DFT results

Formula	System	Theory	Remark	Result
Nb in place of one Mo atom 4.6 Å below the Mo/Si-terminated tetragonal MoSi2(110) surface	-	r2SCAN+rVV10 on rescaled rev-vdW-DF2 geometries	the same calculation in rev-vdW-DF2 missed its lab check on pure metals	ΔE_sub (Nb from Nb(s), Mo to Mo(s)) 0.24 eV
one antimony atom incorporated on the nickel sublattice of NiSi at 0.1 Å below the Ni/Si-terminated (010) face	axes b < a < c, Sb relaxes off the site	rev-vdW-DF2	this method missed its lab check on pure metals	Sb-for-Ni substitutional energy with μ(Sb) = E(SbH3, gas) − (3/2)E(H2, gas) and μ(Ni) = E(FM bulk Ni) per atom -1.27 eV; ΔE_seg (this site minus the equivalent site at 5.0 Å depth) -4.35 eV
single Nb dopant replacing a host atom 5.4 Å under the Cu(100) surface	-	BEEF-vdW on rescaled rev-vdW-DF2 geometries	the same calculation in rev-vdW-DF2 missed its lab check on pure metals	ΔE_sub (Nb from Nb(s), Cu to Cu(s)) 1.14 eV